Sc4Ru3Sn (space group No. 229) by DFT-PBEsol → net magnetic moment 0.0 μB/atom
KZnGaSi3As2Se (space group No. 156) by DFT-r2SCAN → net magnetic moment 0.0 μB/atom
Sr8Zr2Ta19Fe19Co2Sb21S8 (space group No. 156) by DFT-r2SCAN (remark: the magnetic order is undecided) → net magnetic moment 0.0 μB/atom
CaAlO(BO3) (space group No. 173) by DFT-r2SCAN → net magnetic moment 0.0 μB/atom
Li2Cu5Be6 (space group No. 166) by DFT-r2SCAN → net magnetic moment 0.0 μB/atom
ZnInAlAs2Se (space group No. 8) by DFT-HSE06 → net magnetic moment 0.0 μB/atom
CaGaC3 (space group No. 47) by DFT-r2SCAN → net magnetic moment 0.0 μB/atom
Mg2NiGa (space group F-43m) by DFT-r2SCAN → net magnetic moment 0.0 μB/atom
CsRbSn2O3 (space group No. 166) by r2SCAN+rVV10 → net magnetic moment 0.0 μB/atom
CdAl2GeN4 (space group No. 31) by r2SCAN+rVV10 → net magnetic moment 0.0 μB/atom
La6Ni6P17 (space group No. 217) by DFT-r2SCAN → net magnetic moment 0.0 μB/atom
Be5PtTe6 (space group No. 131) by DFT-r2SCAN → net magnetic moment 0.0 μB/atom
CdZn3Sb8 (space group P21) by r2SCAN+rVV10 → net magnetic moment 0.0 μB/atom
scandium sesquisulfide (space group No. 12) by DFT-r2SCAN → net magnetic moment 0.0 μB/atom
La4In3 (space group No. 139) by DFT-r2SCAN (remark: the magnetic order is undecided) → net magnetic moment 0.3 μB/atom
Mg4Ag3AuSb4 (space group No. 120) by r2SCAN+rVV10 → net magnetic moment 0.0 μB/atom